First-principles data

Mo3Rh2Co (space group P-6m2, No. 187) (at 8 GPa) was studied in mBEEF, where its D(E) averaged from about 0.2 eV below to about 0.2 eV above E_F equals 0.888 states/eV per atom, its degree of spin polarisation around E_F equals -8.69 % and its largest single-site spin moment (m_max) equals 0.943 μB.
Within PBEsol, Au2ZnSiO4 (space group I-4) is found to have a D(E) averaged from about 0.2 eV below to about 0.2 eV above E_F of 0.432 states/eV per atom.
Within LDA, V4SnC2Se (space group P-6m2, No. 187) is found to have a D(E) averaged from about 0.2 eV below to about 0.2 eV above E_F of 0.730 states/eV per atom.
Within r2SCAN, Ba2CaLaSb2 (space group P-4m2, No. 115) (cell parameters taken from Ba2CaScSb2) (remark: doubtful: the average over energy may be far from the value at the Fermi level itself, and can even change the other way) is found to have a D(E) averaged from about 0.2 eV below to about 0.2 eV above E_F of 1.359 states/eV per atom.